a-GeSe2, one H2O molecule, at one cell's bottleneck, centred 2.05 Å from the nearest atom of the undisturbed glass, closest contact H to Se 2.26 Å / PBE0-D3(BJ) on r²SCAN+rVV10 geometries (remark: not checked against measurements; a learned potential made the glass; a lower path may be missing) / activation energy of permeability (peak of the lowest-barrier path across the glass, gas-phase reference) 0.23 eV / activation energy for diffusion, from the most stable site to the top of the easiest path through the glass 0.74 eV
a-TiSi2O6, one Xe atom / PBE0-D3(BJ) on r²SCAN+rVV10 geometries (remark: not checked against measurements; a learned potential made the glass) / 5-cell median of the bottleneck energy on the easiest permeation path through the glass, relative to the permeant in vacuum 2.67 eV
amorphous InGaZnO4, one Ne atom, at one cell's bottleneck, in a ring of 2 Ga, 2 In, 1 Zn and 5 O atoms, centred 1.79 Å from the nearest atom of the undisturbed glass, closest contact Ne to O 2.31 Å / r²SCAN on r²SCAN+rVV10 geometries (remark: not checked against measurements; a learned potential made the glass; bonds of the glass change) / activation energy of permeability (peak of the lowest-barrier path across the glass, gas-phase reference) 2.25 eV / activation energy for diffusion, from the most stable site to the top of the easiest path through the glass 1.63 eV